{"compound": "polar orthorhombic HfO2", "space_group": "Pca21, orthorhombic", "system": "vacant Hf site, most favourable atomic arrangement for each defect charge", "method": "hybrid DFT (HSE06)", "remark": "a doubtful state; not checked against measurements", "defect level E(-2/-4) − Ev, hydrostatic strain with ΔV/V₀ = -1.5% [eV]": 2.075, "defect level E(-2/-4) − Ev, hydrostatic strain with ΔV/V₀ = +1.5% [eV]": 1.964, "(-2/-4) charge transition level above the VBM at -2% biaxial strain in the (001) plane [eV]": 2.172, "(-2/-4) charge transition level above the VBM at +2% biaxial strain in the (001) plane [eV]": 1.861, "thermodynamic transition level ε(-2/-4) relative to the valence band maximum, uniaxial stress along [100] giving -1% strain [eV]": 2.047, "thermodynamic transition level ε(-2/-4) relative to the valence band maximum, uniaxial stress along [100] giving +1% strain [eV]": 1.987}
{"compound": "4H-SiC", "space_group": "P63mc, hexagonal", "system": "vacant Si site, most favourable atomic arrangement for each defect charge", "method": "hybrid DFT (HSE06)", "remark": "its two charges lie on unlike sites or axes; not checked against measurements", "defect level E(-1/-2) − Ev, hydrostatic strain with ΔV/V₀ = -1.5% [eV]": 2.416, "defect level E(-1/-2) − Ev, hydrostatic strain with ΔV/V₀ = +1.5% [eV]": 2.366, "(-1/-2) charge transition level above the VBM at -2% biaxial strain in the (001) plane [eV]": 2.257, "(-1/-2) charge transition level above the VBM at +2% biaxial strain in the (001) plane [eV]": 2.313, "(-1/-2) charge transition level above the VBM at -1% strain under uniaxial stress along [100], most favorable defect orientation [eV]": 2.314, "(-1/-2) charge transition level above the VBM at +1% strain under uniaxial stress along [100], most favorable defect orientation [eV]": 2.359}
{"compound": "c-Si", "system": "divacancy, most favourable atomic arrangement for each defect charge", "method": "hybrid DFT (HSE06)", "remark": "the spin is unsure", "defect level E(+1/0) − Ev, hydrostatic strain with ΔV/V₀ = -1.5% [eV]": 0.134, "defect level E(+1/0) − Ev, hydrostatic strain with ΔV/V₀ = +1.5% [eV]": 0.208, "ε(+1/0) − E_VBM at +2% (001) biaxial strain, lowest-energy orientation [eV]": 0.037, "(+1/0) charge transition level above the VBM at -1% strain under uniaxial stress along [110], most favorable defect orientation [eV]": 0.052, "(+1/0) charge transition level above the VBM at +1% strain under uniaxial stress along [110], most favorable defect orientation [eV]": 0.142}
{"compound": "corundum (Al2O3)", "system": "C at the O position complexed with H at an interstitial site, most favourable atomic arrangement for each defect charge", "method": "hybrid DFT (HSE06)", "remark": "the supercell may bias an open shell's anisotropy; not checked against measurements", "defect level E(+1/0) − Ev, hydrostatic strain with ΔV/V₀ = -1.5% [eV]": 2.548, "defect level E(+1/0) − Ev, hydrostatic strain with ΔV/V₀ = +1.5% [eV]": 2.586, "(+1/0) charge transition level above the VBM at -2% biaxial strain in the (001) plane [eV]": 2.314, "(+1/0) charge transition level above the VBM at +2% biaxial strain in the (001) plane [eV]": 2.587, "(+1/0) charge transition level above the VBM at -1% strain under uniaxial stress along [100], most favorable defect orientation [eV]": 2.516, "(+1/0) charge transition level above the VBM at +1% strain under uniaxial stress along [100], most favorable defect orientation [eV]": 2.568}
{"compound": "HfZrO4", "space_group": "Pc", "system": "vacancy of O next to a vacancy of O, an ordered alloy, in its lowest form at each charge", "method": "hybrid DFT (HSE06)", "remark": "the pair may not be bound; its two charges lie on unlike sites or axes; not checked against measurements", "defect level E(+4/+2) − Ev, hydrostatic strain with ΔV/V₀ = -1.5% [eV]": 3.686, "defect level E(+4/+2) − Ev, hydrostatic strain with ΔV/V₀ = +1.5% [eV]": 3.722, "(+4/+2) charge transition level above the VBM at -2% biaxial strain in the (001) plane [eV]": 3.676, "(+4/+2) charge transition level above the VBM at +2% biaxial strain in the (001) plane [eV]": 3.701, "thermodynamic transition level ε(+4/+2) relative to the valence band maximum, uniaxial stress along [100] giving -1% strain [eV]": 3.714, "thermodynamic transition level ε(+4/+2) relative to the valence band maximum, uniaxial stress along [100] giving +1% strain [eV]": 3.694}